First-principles data

KGeAs in #160 by r2SCAN+rVV10 => hot-hole cooling rate due to polar phonons 0.297 eV/ps, hot-hole polar optical phonon emission time 38.4 fs, hot-hole mass 0.477 mₑ, inverse effective dielectric constant (1/ε$_∞$ − 1/ε_0) for carrier cooling 0.0220